Simulation summary

compound  symmetry  case  method  remark  substitution energy [eV]
orthorhombic dibarium silicate  -  Lu_{Ba} center (7-fold site), 1/8 substitution  SOGGA11  doubtful: it includes the strain energy of another functional's geometry  1.78
PdSi₂P₃  Imm2  C_{P} center (next to 2 Pd and 2 Si), 1/15 substitution  DFT (PBEsol)  -  1.78
monoclinic double perovskite NbInSr₂O₆  -  Ge_{Nb} center, 1/4 substitution  r2SCAN+D3(BJ)-ATM  doubtful: it includes the strain energy of another functional's geometry  6.56
ordered In₀.₈₇₅Ga₀.₁₂₅P₀.₇₅As₀.₂₅  P3m1  Sn_{In} center (site 7 of 7), 1/21 substitution  HSE06 hybrid DFT  doubtful  1.41
wolframite-type indium orthovanadate  -  P_{In} center, 1/4 substitution  HSE06 hybrid DFT  doubtful: it includes the strain energy of another functional's geometry  -2.49
CaCu3Se3  R-3  Pb substituting for Ca, 1 in 4  DFT (PBEsol)  -  3.19
RuMnCaSi₂  I4̄m2  Ga_{Si} center, 1/10 substitution  DFT (PBEsol)  -  1.03
LaCu7O12  Im-3  Pt substituting for Cu (6-fold site), 1 in 14  r2SCAN+rVV10+SOC  doubtful: it includes the strain energy of another functional's geometry  -0.55
D022 Pd₃Nb  -  Zr_{Pd} center (site 1 of 2), 1/27 substitution  DFT (PBEsol)  -  0.51
AlNbO₄ (aluminum orthoniobate)  I4₁md  Ge_{Al} center, 1/6 substitution  r2SCAN+rVV10  doubtful: it includes the strain energy of another functional's geometry  4.78
Ga5AlP5As  P1  Si substituting for P (site 5 of 5), 1 in 10  MACE-MPA-0 (machine-learned potential)  -  0.84
D022 tantalum trialuminide  I4/mmm  Ag_{Al} center (site 1 of 2), 1/27 substitution  r2SCAN+rVV10  -  1.37
MAX-phase niobium gallium carbide  -  Mo_{Nb} center, 1/16 substitution  HSE06 hybrid DFT  -  1.02
Ti₂HfCr₃N₆  P3m1  Ni_{Cr} center (site 1 of 3), 1/12 substitution  DFT (PBEsol)  doubtful: two programs disagree under PBEsol  2.19
Hf2ZrTaS8  P2/m  Bi substituting for Hf (site 1 of 2), 1 in 4  DFT-LDA  doubtful: it includes the strain energy of another functional's geometry  5.13
GaIn₂P₂As  I4̄m2  Si_{Ga} center, 1/5 substitution  PET-OMAD-S (machine-learned potential)  -  0.58